Compound & Symmetry & Functional & net spin moment [μB/atom] \\
\hline
GeTiTe$_{3}$ & R-3 & r2SCAN+D3(BJ) & 0.11 \\